* amorphous InGaZnO4 (a-InGaZnO4), O atom (neighbours Ga at 1.96 Å (which has 4 O), Ga at 2.00 Å (4 O), Ga at 2.02 Å (5 O), In at 2.17 Å (5 O); 2.41 Å from the defect) at an O vacancy (charge +2; the missing O was bonded to 1 In, 2 Ga and 1 Zn; nearest metals In at 2.3 Å, Zn at 2.3 Å, Ga at 2.4 Å, Ga at 2.7 Å and Ga at 2.9 Å): HSE06 ΔSCF on r2SCAN geometries (remark: not checked against measurements; a learned potential made the glass; includes a lasting rearrangement of the glass; without the cell's charged background, about 0.2 eV higher per unit of positive charge) O 1s XPS binding energy shift vs. the mean over O atoms in the defect-free film 1.09 eV